{"compound": "Si(110) slab with H atoms on the remaining surface sites", "system": "band of the Si-H stretch of SiH bonded to Ge and two Si (one mode per cell) at the reacting site after the step Cl* + H* → HCl(g) (at two bonded surface atoms (Si-Cl and Ge-H)), 1.3 nm² cell", "method": "PBEsol", "remark": "the product may have lower forms", "harmonic frequency [1/cm]": 2064}